First-principles data

We ran r2SCAN+rVV10 on a neutral Sn atom on Si's site in biaxially strained H-passivated Si(001)-2×1 (ε = +1.5%) (2.44 nm² supercell) (remark: its k-points omit Γ, so the gap may be too wide) and found that its highest occupied level of the slab (with Sn in the top atomic layer, relative to vacuum) is -5.00 eV, its lowest unoccupied level of the slab (with Sn in the top atomic layer, relative to vacuum) is -3.73 eV, its highest occupied level of the slab (with Sn in the second atomic layer, relative to vacuum) is -5.00 eV and its lowest unoccupied level of the slab (with Sn in the second atomic layer, relative to vacuum) is -3.73 eV.

We ran harmonic transition-state theory on r2SCAN+rVV10//rev-vdW-DF2 on the surface reaction CH3NCH_ads → CH3NC_ads + H_ads on single-crystal Rh(111) (remark: the same calculation in rev-vdW-DF2 missed its lab check on barriers; the slab's lower magnetic state isn't used) and found that its decadic logarithm of the forward rate coefficient in s⁻¹ at 200 °C is 6.9, its decadic logarithm of the forward rate coefficient in s⁻¹ at 300 °C is 8.1, its decadic logarithm of the forward rate coefficient in s⁻¹ at 400 °C is 8.9 and its log10 of the backward rate constant in site⁻¹ s⁻¹ at 300 °C and unit coverages is 5.5.